DFT results

Si(001)-(2×1):Cl, reaction GeH4(g) + Cl* → H* + GeH3Cl(g) (exchange with a surface group; the two bonds swap partners) at a surface Si atom, A = 2.36 nm² per surface cell
functional: RPBE//r2SCAN+rVV10
remark: not checked against measurements
ΔE_ads before reaction (negative if bound): 0.12 eV
ΔE_rxn from the separated reactants to the separated products: 0.03 eV
ΔE_rxn from the separated reactants to the adsorbed products, prior to desorption: 1.03 eV
energy required to desorb the gaseous product: -1.00 eV

α-cristobalite SiO2(101) with single silanols (one OH per surface Si) at 4.9 per nm², reaction O-H* + SiH2I2 → O-SiH2I* + HI (first ligand exchange), A = 1.63 nm² per surface cell
functional: rev-vdW-DF2//r2SCAN+rVV10
remark: not checked against measurements
ΔE_ads before reaction (negative if bound): -0.44 eV
ΔE_rxn from the separated reactants to the separated products: -0.31 eV
reaction energy ΔE, separated reactants → separated products, at the most favorable site found: -0.40 eV
ΔE_rxn from the separated reactants to the adsorbed products, prior to desorption: -0.55 eV
energy required to desorb the gaseous product: 0.24 eV